Simulation summary

We ran scalar-relativistic r²SCAN on a single gas-phase pair of neutral Ga and Sb atoms (interaction energy as a fraction of the bare internuclear repulsion, lowest state identified) (remark: not checked against measurements) and found that its screening function at r = 0.7 Å is 0.0231, its screening function at r = 0.8 Å is 0.0162, its screening function at r = 0.9 Å is 0.0111, its screening function at r = 1 Å is 0.00751, its screening function at r = 1.1 Å is 0.00512 and its screening function at r = 1.2 Å is 0.00352. When interstitial Ru in monoclinic HfO2 (P21/c) (net spin 2 μB at charge +2 and 1 μB at charge +1) is calculated with HSE06 hybrid DFT (remark: the spin is unsure; such barriers missed their lab check, and real ones can be far lower), the classical electron-capture energy barrier from the crossing of the configuration-coordinate curves, initial charge +2 is 1.45 eV and the Marcus barrier height for electron trapping at the defect with charge +2 is 1.33 eV. When the band of the bend of SiH bonded to three Si (mixed with the bend of SiH bonded to Ge and two Si; 2 modes per cell) at the reacting site after the step SiH2Cl2(g) → SiHCl2* + H* (at two bonded surface atoms (bare Ge and bare Ge)) on otherwise H-covered Si(110) (1.3 nm² cell) is calculated with rev-vdW-DF2 (remark: the product may have lower forms), the intensity-weighted mean harmonic frequency is 614 cm-1. When a vacancy of N in Si2N2O (Cmc21) (charge -2, spin 1/2, about C1 symmetry, nucleus: Si with 1 O at 1.72 Å, 2 N at 1.88 to 1.98 Å and 2 Si at 2.36 to 2.37 Å, with the most spin) is calculated with HSE06 hybrid DFT (remark: the isotropic part lacks core polarization), the ²⁹Si principal hyperfine coupling constant (smallest in magnitude) is -406 MHz, the ²⁹Si principal hyperfine coupling constant (intermediate in magnitude) is -410 MHz and the ²⁹Si HF tensor principal value Aii (largest in magnitude) is -479 MHz. When a 2-atom Ag cluster on Al(111) (lowest heaped or upright form) is calculated with r²SCAN+rVV10, the min. d(Ag–Ag), intracluster is 2.57 angstrom, the nearest-neighbor distance to a surface Al atom is 2.58 angstrom, the total Hirshfeld spin moment of the cluster is 0.0 Bohr magnetons and the binding energy of the cluster to the surface, relative to the free cluster in the same frozen geometry (positive if bound) is 2.02 eV. When the O-transfer step from adsorbed HCOO to the Mo(110) surface, HCOO* → HCO* + O* is calculated with harmonic transition-state theory on optB88-vdW//rev-vdW-DF2 (remark: the same calculation in rev-vdW-DF2 missed its lab check on barriers), the log10(k1/s⁻¹), forward step, T = 200 °C is 11.4, the log10(k1/s⁻¹), forward step, T = 300 °C is 11.7, the log10(k1/s⁻¹), forward step, T = 400 °C is 12.0 and the log10 of the backward rate constant in site⁻¹ s⁻¹ at 300 °C and unit coverages is -2.1. When an O atom (neighbours Ga at 1.86 Å (which has 4 O), In at 2.15 Å (6 O), In at 2.35 Å (6 O), In at 2.45 Å (6 O)) in amorphous InGaZnO4 (cooled at 270 K/ps) (defect-free, quenched sample 1) is calculated with r2SCAN meta-GGA (remark: not checked against measurements; a learned potential made the glass), the initial-state contribution to the O 1s binding energy shift from the average over O atoms in the defect-free film is 0.21 eV. We ran rev-vdW-DF2//r²SCAN+rVV10 on the removal of one surface atom as TiCl4(g) on TiN(111), with a full layer of O in the places of the next N, after adsorbing 19.4 Cl per nm² (surface area of 0.93 nm² per cell) (remark: not checked against measurements; a rebuilt layer, which a real surface needn't reach; an upper bound) and found that its energy required for removal at the least strongly held site found, any ligands being taken from the surface is 2.31 eV. We ran r2SCAN meta-GGA on an O atom (bonded to 2 In and 2 Zn; to 3 In and 1 Zn without the defect; 2.61 Å from the defect) at an O vacancy (charge +2; the missing O was bonded to 3 In and 1 Zn; nearest metals Zn at 2.1 Å, In at 2.5 Å, In at 2.8 Å, In at 2.9 Å and Zn at 3.2 Å) in In-Ga-Zn oxide (amorphous, 5:1:3 metal atomic ratio) (remark: not checked against measurements; a learned potential made the glass; includes a lasting rearrangement of the glass; without the cell's charged background, about 0.2 eV higher per unit of positive charge; with the core hole its sign may differ) and found that its initial-state contribution to the O 1s binding energy shift from the average over O atoms in the defect-free film is 0.15 eV and its initial-state ΔBE(O 1s) vs. the same atom without the defect is 0.10 eV. When In-site vanadium in bixbyite In2O3 (In site type: 6 × O at mean 2.19 Å, spin polarization 0 μB at q = +2 and 1 μB at q = +1) is calculated with HISS (remark: the host also self-traps holes; such values missed their lab check), the Eem for hole capture at q = +1 (vertical, if radiative) is 0.41 eV and the vertical optical ionization energy, hole to the valence band, initial charge state +2 is 2.93 eV. When 1.56 at.% Al-substituted Si (Fd-3m, impurity density 7.7×10²⁰ cm⁻³) (neutral dopants on a regular lattice, r2SCAN cell of the dopant-free crystal, SOC off) is calculated with TASK on r²SCAN geometries (remark: the same calculation in HSE06 missed its lab check), the hole optical mass from rigid-band filling of the pure host to the same carrier concentration is 0.332 m₀ and the unscreened Drude plasma frequency of the pure host with equivalent rigid-band hole doping is 1.79 eV. When Mo(HCl)(NH)Cl4 bound to the (001) face of β-Mo2N terminated by both molybdenum and nitrogen is calculated with rev-vdW-DF2, the net Bader charge of the adsorbate is -1.65 e, the ΔΦ upon adsorption (1 adsorbate per 1.08 nm²) is 0.95 eV and the ω_max of the adsorbate (harmonic) is 3163 cm-1.